{"compound": "YLuAgO2", "space_group": "I4mm", "method": "DFT (r2SCAN)", "lattice constant a [Å]": 3.863, "lattice constant c [Å]": 11.76, "density [g/cm³]": 7.644, "mean distance to the nearest neighbour [Å]": 2.416}
{"compound": "ZrSeTe", "space_group": "P6₃mc", "method": "r²SCAN+D3(BJ)", "volume [Å³/atom]": 28.9}
{"compound": "Sn₂HfS₅Se", "space_group": "P3m1", "method": "HSE06+D3(BJ)", "volume [Å³/atom]": 22.0}
{"compound": "ZrScRh10", "space_group": "C2/m", "method": "hybrid DFT (HSE06)", "theoretical band gap [eV]": 0.00}
{"compound": "CdSiF₆", "space_group": "R3̄", "method": "DFT (LDA)", "mean electron mass [m_e]": 0.59}
{"compound": "Sc2InGaO6", "space_group": "P-3m1", "system": "-2% uniaxial strain along [0001]", "method": "mBJ", "theoretical smallest direct gap [eV]": 4.192}
{"compound": "Sn₂Ge₉Pb", "space_group": "P3m1", "method": "SevenNet-0 (machine-learned potential)", "volume [Å³/atom]": 27.5}
{"compound": "BaMgSF2", "space_group": "P4mm", "method": "DFT-PBEsol", "lowest optical phonon at the zone centre (negative if imaginary) [cm⁻¹]": 124.8, "mean lattice thermal conductivity at 300 K [W/(m K)]": 3.371, "lattice thermal conductivity across the c axis at 300 K [W/(m K)]": 3.887, "lattice thermal conductivity along the c axis at 300 K [W/(m K)]": 2.337, "mean lattice thermal conductivity at 300 K with a single isotope of each element [W/(m K)]": 3.380, "mean electronic relative permittivity": 3.532}
{"compound": "Sn₂Ni₂ScLa", "space_group": "P3̄m1", "system": "external pressure of 1 GPa", "method": "PET-OMAD-S (machine-learned potential)", "lowest optical phonon at the zone centre (negative if imaginary) [cm⁻¹]": 78.16}
{"compound": "CuScSe₂", "space_group": "Pnma", "method": "DFT-PBEsol", "transverse speed of sound in a polycrystal [km/s]": 2.502, "elastic Debye temperature [K]": 306.2}
{"compound": "InFe₂Mn", "space_group": "Fm3̄m", "method": "DFT (r2SCAN)", "net moment [μB/atom]": 0.37}
{"compound": "Mg6TeS5", "space_group": "Cm", "method": "HSE06+D3(BJ)", "volume [Å³/atom]": 23.6}
{"compound": "Ca2NiN2", "space_group": "C2/m", "method": "MACE-MPA-0 (machine-learned potential)", "lowest optical phonon at the zone centre (negative if imaginary) [cm⁻¹]": 108.0}
{"compound": "Cd₃CaF₈", "space_group": "Pm3̄m", "method": "BEEF-vdW", "energy of formation [eV/atom]": -2.75}
{"compound": "ZrIn2Si", "space_group": "I4/mmm", "method": "hybrid DFT (HSE06)", "density of states within about 0.2 eV of the Fermi level [states/eV per atom]": 0.426, "mean Fermi velocity [10⁵ m/s]": 5.944, "shear modulus (Hill average) [GPa]": 45.09, "Young's modulus (Hill average) [GPa]": 117.1, "elastic constant C11 [GPa]": 166.6, "elastic constant C12 [GPa]": 102.8}
{"compound": "BaRa₃O₄", "space_group": "Cmmm", "system": "fixed Ra₃SrO₄ cell", "method": "HISS+SOC", "theoretical smallest direct gap [eV]": 3.130}
{"compound": "Zn₄CdMgSe₄STe", "space_group": "P1", "method": "WC", "mean electron mass [m_e]": 0.11}
{"compound": "ZrHf₂Se₅S", "space_group": "Cm", "method": "DFT (r2SCAN)", "remark": "doubtful", "mean electron mass [m_e]": 0.55}
{"compound": "GaCuIr₂", "space_group": "Fm3̄m", "method": "PET-OMat-S (machine-learned potential)", "longitudinal speed of sound in a polycrystal [km/s]": 4.680, "transverse speed of sound in a polycrystal [km/s]": 2.358, "elastic Debye temperature [K]": 329.1}
{"compound": "BaSr2MgTe4", "space_group": "P2/m", "method": "DFT-PBEsol", "bulk modulus [GPa]": 37}
{"compound": "SnCdNaKS₄", "space_group": "I4̄", "method": "DFT-PBEsol", "elastic Debye temperature [K]": 194.1}
{"compound": "ordered Mg₀.₅Cd₀.₅Te", "space_group": "P4̄m2", "method": "DFT (r2SCAN)", "static permittivity": 8.8}
{"compound": "PdW₈", "space_group": "I4/mmm", "method": "EAM (force field)", "lowest optical phonon at the zone centre (negative if imaginary) [cm⁻¹]": 102.3}
{"compound": "discandium trisulfide (Sc₂S₃)", "space_group": "C2/m", "system": "[010] axis strained by -2.25%, remaining dimensions unchanged", "method": "DFT (r2SCAN)", "lowest optical phonon at the zone centre (negative if imaginary) [cm⁻¹]": 85.63, "mean electronic relative permittivity": 7.277, "long-wavelength refractive index (mean over directions)": 2.698}